First-principles data

At the LAK on r2SCAN geometries level, an In atom (bonded to 5 O; 3.48 Å from the defect) at an O vacancy (charge +2; the missing O was bonded to 2 Ga and 1 Zn; nearest metals Zn at 2.1 Å, Ga at 2.3 Å, Ga at 2.8 Å, Zn at 3.1 Å and In at 3.1 Å) in amorphous In-Ga-Zn oxide (In:Ga:Zn = 2:1:2) (remark: such values missed their lab check, which had only other elements; a learned potential made the glass) shows a ¹¹⁵In quadrupolar coupling constant C_Q of -174 MHz.
At the r2SCAN level, an In atom (bonded to 5 O; 3.89 Å from the defect) at an O vacancy (charge 0; the missing O was bonded to 2 In and 1 Ga; nearest metals Ga at 1.6 Å, In at 1.9 Å, In at 2.6 Å, In at 3.5 Å and In at 3.7 Å) in amorphous In-Ga-Zn-O (In:Ga:Zn = 3:1:1) (remark: such values missed their lab check, which had only other elements; a learned potential made the glass; it may ionize in a larger cell) shows a ¹¹⁵In quadrupolar coupling constant C_Q of 136 MHz and an asymmetry parameter η of the electric field gradient tensor of 0.71.
At the r2SCAN level, an In atom (bonded to 5 O; to 6 O without the defect; 2.40 Å from the defect) at an O vacancy (charge 0; the missing O was bonded to 2 In and 2 Ga; nearest metals Ga at 1.5 Å, Ga at 1.9 Å, In at 2.4 Å, In at 2.5 Å and Zn at 3.5 Å) in amorphous In-Ga-Zn-O (In:Ga:Zn = 4:2:3) (remark: such values missed their lab check, which had only other elements; a learned potential made the glass; it may ionize in a larger cell) shows a ¹¹⁵In quadrupolar coupling constant C_Q of -143 MHz and an asymmetry parameter η of the electric field gradient tensor of 0.80.
According to LAK on r2SCAN geometries, an In atom (bonded to 6 O; 3.72 Å from the defect) at interstitial H (charge -1; as H on metal; nearest metals Zn at 1.7 Å, Ga at 1.9 Å, Ga at 2.5 Å, Ga at 2.8 Å and Zn at 3.1 Å) in amorphous In-Ga-Zn oxide (In:Ga:Zn = 1:2:1) (remark: such values missed their lab check, which had only other elements; a learned potential made the glass; usually not the lowest form at this charge; includes a lasting rearrangement of the glass) has a ¹¹⁵In quadrupolar coupling constant C_Q of 293 MHz.
According to HSE06 on r2SCAN geometries, an In atom (bonded to 6 O at 2.08 to 2.36 Å) in amorphous In-Ga-Zn-O (In:Ga:Zn = 10:1:1) (defect-free, melt-quenched sample 1) (remark: such values missed their lab check, which had only other elements; a learned potential made the glass) has a ¹¹⁵In quadrupolar coupling constant C_Q of -249 MHz.
At the HSE06 on r2SCAN geometries level, an In atom (bonded to 5 O; to 6 O without the defect; 2.46 Å from the defect) at an O vacancy (charge +2; the missing O was bonded to 2 In and 1 Ga; nearest metals Ga at 2.4 Å, In at 2.5 Å, In at 2.5 Å, Ga at 3.0 Å and Zn at 3.1 Å) in non-crystalline InGaZnO4 (remark: such values missed their lab check, which had only other elements; a learned potential made the glass) shows a ¹¹⁵In quadrupolar coupling constant C_Q of 353 MHz.
According to r2SCAN with semicore states, an In atom (bonded to 6 O at 2.13 to 2.28 Å) in amorphous In-Ga-Zn oxide (In:Ga:Zn = 3:1:2) (defect-free, quenched sample 1) (remark: such values missed their lab check, which had only other elements; a learned potential made the glass) has a ¹¹⁵In quadrupolar coupling constant C_Q of 163 MHz.
According to LAK on r2SCAN geometries, an In atom (neighbours O at 2.16, 2.19, 2.20, 2.21 and 2.25 Å; H at 1.81 Å; nearest metal In at 3.24 Å; 1.81 Å from the defect) at interstitial H (charge -1; as H on metal; nearest metals In at 1.8 Å, In at 2.1 Å, In at 3.1 Å, In at 3.5 Å and In at 3.7 Å) in a-In-Ga-O (cation ratio In:Ga = 3:1) (remark: such values missed their lab check, which had only other elements; a learned potential made the glass; usually not the lowest form at this charge; the sign means little, as η is near 1) has a ¹¹⁵In quadrupolar coupling constant C_Q of -204 MHz and an asymmetry parameter η of the electric field gradient tensor of 0.95.